Simulation summary

Formula; System; Theory; max. C-C bond length (adsorbate) [angstrom]; d(Ti–O) in the adsorbate [angstrom]; d(C–O) in the adsorbate [angstrom]
Ti(CH3CH(CH3)O)4 adsorbed on Si-terminated C54-TiSi2(111) precovered with 4.4 I per nm²; 1.82 nm² cell; rev-vdW-DF2; 1.53; 1.81; 1.42